{"compound": "gaseous Cu(dmap)(OOH)", "system": "dmap: 1-dimethylamino-2-propoxide", "method": "ωB97M-V//ωB97X-D3(BJ)", "ground-state multiplicity": 2}
{"compound": "SiHCl3 adsorbed on Si-terminated CoSi2(111) precovered with 2.7 Me-amd per nm²", "system": "1.49 nm² cell, Me-amd: N,N'-dimethylacetamidinate", "method": "rev-vdW-DF2", "remark": "the layer has a lower arrangement that the search missed", "r_max(Cl–Si), adsorbate-internal bonds [Å]": 2.06, "Si–H bond length in the adsorbate [Å]": 1.48}
{"compound": "ordered Hf₀.₅Zr₀.₅O₂", "space_group": "Cmmm, #65", "system": "sodium substitutional on hafnium", "method": "DD-RSH-CAM", "(0/+1) defect level above the top of the valence band [eV]": 1.57}
{"compound": "Cl-substituted CdTe (F-43m, 3.12% Cl occupancy on the Te site, 4.5×10²⁰ cm⁻³)", "system": "periodic array of neutral dopants, at the undoped r2SCAN+rVV10 lattice, no spin-orbit coupling", "method": "HSE06 on r²SCAN geometries", "remark": "not checked against measurements", "number of conduction-band electrons per donor": 1, "computed undoped band-gap energy Eg0 [eV]": 1.543}
{"compound": "ZnTe", "system": "nickel substitutional on zinc, net spin 2 μB at charge 0 and 1 μB at charge -1", "method": "r2SCAN", "remark": "such energies were too low in their lab check", "vertical emission energy for radiative electron capture at charge state 0 [eV]": 0.76, "vertical electron photoionization energy of the defect in charge state -1 [eV]": 1.05, "vertical emission energy for recombination of a valence band hole with the defect in charge state -1 [eV]": 0.75, "vertical photoionization energy for hole emission from charge state 0 [eV]": 1.04}
{"compound": "monoclinic HfO2", "space_group": "P21/c", "system": "Nb on Hf's site next to Si on Hf's site, net spin 2 μB at charge -1 and 1 μB at charge -2, in a metastable form at charge -2", "method": "HSE06", "remark": "such values missed their lab check", "Franck–Condon relaxation energy in charge state -1 after a vertical transition from charge state -2 [eV]": 0.89, "mean number of phonons emitted (Huang–Rhys factor) on relaxing in charge state -1 from the charge -2 geometry": 24, "ħΩ (charge -1, -1/-2 configuration coordinate) [meV]": 29, "ħΩ (charge -2, -1/-2 configuration coordinate) [meV]": 27}
{"compound": "adsorbed Na monomer on the p(2×2) buckled-dimer phase of clean Si(100)", "method": "transition-state theory on PBEsol with r²SCAN+rVV10's prefactor", "remark": "the same calculation in r2SCAN+rVV10 missed its lab check on barriers; probably depends on the cell's size", "site-to-site jump frequency per path along the second-easiest direction at 25 °C [s⁻¹]": 1.1e+06, "site-to-site jump frequency per path along the second-easiest direction at 100 °C [s⁻¹]": 1.8e+07, "site-to-site jump frequency per path along the second-easiest direction at 250 °C [s⁻¹]": 4.3e+08, "site-to-site jump frequency per path along the second-easiest direction at 400 °C [s⁻¹]": 2.5e+09}
{"compound": "Ge–Si bond oxidation in GeH₃-SiH₃ (SiGe model cluster) by aqueous ClO⁻", "system": "3 further explicit waters, etchant at 1 mol/L, an alternative to the lowest path found, multistep oxidation", "method": "PBE0-D3(BJ)/SMD//B3LYP-D4", "remark": "this method missed its lab check; the vibrations don't confirm a saddle; only the oxidant's O transfer was searched, and its Cl transfer may be much faster; ωB97M-V's barriers for Ge and SiGe are far above those from measured etch rates", "effective activation Gibbs energy at 25 °C (maximum rise above the lowest preceding minimum, reactants included) [kJ mol⁻¹]": 55.0}
{"compound": "unsupported (101) nanosheet comprising 8 cationic layers of orthorhombic Pca21-ZrO₂", "system": "polar axis c, with 2 × (F⁻ added on the positive face and O replaced by F on the negative face) per 37 Å² cell", "method": "one-shot HSE06 on r²SCAN+rVV10 orbitals and geometries", "remark": "not checked against measurements; includes the effect of the field from its faces' net charge; the bare film is only metastable", "energy change relative to the clean slab per surface charge pair added, with HF uptake and H₂O release (negative if favourable) [eV]": -2.806}
{"compound": "a-SiO₂ between two Ru(0001) contacts (1.1 extra O/nm²)", "system": "Ru atom (bonded to 1 Si at 2.50 Å and 11 Ru at 2.61 to 2.76 Å; bonded to the added Si; 2.1 Å into the electrode from the electrode's outer plane) at Si on Ru's site (in the electrode's outer plane) in a stack", "method": "LAK ΔSCF on r²SCAN geometries", "remark": "atoms' shifts narrowly missed their lab check; one small model of the interface", "Ru 3d core-level shift relative to the same atom in the defect-free structure [eV]": -0.22}
{"compound": "amorphous gallium zinc oxide with an atomic Ga:Zn ratio of 2:1", "system": "O atom (bonded to 2 Ga and 1 Zn; to 2 Ga without the defect; 2.66 Å from the defect) at interstitial H (charge -1; as H on metal; nearest metals Zn at 1.6 Å, Ga at 1.8 Å, Ga at 2.9 Å, Zn at 3.1 Å and Zn at 3.2 Å)", "method": "r2SCAN", "remark": "such values missed their lab check; a learned potential made the glass; usually not the lowest form at this charge", "¹⁷O quadrupole coupling constant (C_Q) [MHz]": -4.94, "quadrupolar asymmetry parameter ηQ": 0.85}
{"compound": "low-density amorphous InGaZnO₄ (5.53 g/cm³)", "system": "O atom (neighbours Ga at 1.84 Å (which has 4 O), Zn at 1.96 Å (4 O), In at 2.16 Å (5 O), Zn at 2.18 Å (5 O)), defect-free, quenched sample 6, 1 eV broadening, energy scale calibrated to ZnO's measured peak", "method": "r²SCAN with half a core hole", "remark": "such values missed their lab check; a learned potential made the glass", "rising-edge energy at 0.25 Mb in the O K-edge absorption spectrum [eV]": 532.44, "center of gravity of the O K-edge absorption from 528 to 548 eV [eV]": 538.96, "X-ray absorption peak energy Ep (O K edge, 1st of 2 peaks) [eV]": 536.5, "O K-edge NEXAFS peak energy (2nd peak out of 2) [eV]": 543.0}
{"compound": "amorphous indium zinc oxide with an atomic In:Zn ratio of 1:3", "system": "O atom (bonded to 2 In and 2 Zn; 3.39 Å from the defect) at an O vacancy holding one H (charge +1; as H on metal; the missing O was bonded to 3 In and 1 Zn; nearest metals In at 2.0 Å, In at 2.3 Å, Zn at 2.6 Å, In at 2.7 Å and In at 3.6 Å)", "method": "HSE06 on r²SCAN geometries", "remark": "such values missed their lab check; a learned potential made the glass", "¹⁷O quadrupole coupling constant (C_Q) [MHz]": 2.76}
{"compound": "perovskite SrZrO3 with 2 Na for Sr and 1 O vacancy in 8 formula units", "system": "lowest arrangement found, stress-free, space group Pm", "method": "PBEsol", "remark": "not checked against measurements", "lowest non-acoustic phonon frequency at the gamma point (39-atom cell, LO-TO splitting omitted) [cm-1]": 56, "highest Γ-point optical phonon frequency (39-atom cell, without LO-TO splitting) [cm-1]": 832}
{"compound": "4H-SiC", "space_group": "P6₃mc, #186", "system": "pair made of a gallium substitutional on silicon and a boron substitutional on silicon, 4H polytype, charge -1, spin 1/2, on the hexagonal site of Si and the hexagonal site of Si, about C1 symmetry, nucleus: C with 1 B at 1.82 Å and 3 Si at 1.88 to 1.89 Å, 2.72 Å from the atom with the most spin", "method": "HSE06", "A(¹³C) principal value (smallest in magnitude) [MHz]": 32.3, "¹³C hyperfine tensor eigenvalue with the second-largest absolute value [MHz]": 32.4, "largest-magnitude principal value of the ¹³C hyperfine tensor [MHz]": 66.9, "core-polarization contribution to the ¹³C isotropic hyperfine coupling constant [MHz]": -12.5}
{"compound": "BN", "space_group": "F4̄3m, #216", "system": "B primary knock-on atom (PKA), bonded to 4 N, 184-atom cell at 0 K, kicked along [-1 0.15 0.55], 46° from pointing at a bonded neighbour, on a line that passes 0.7 Å from the N atom 2.9 Å ahead, one trajectory after a recoil of 97.2 eV", "method": "r2SCAN", "remark": "not checked against measurements", "trajectory maximum of E_pot − E_pot(perfect crystal) [eV]": 80.70}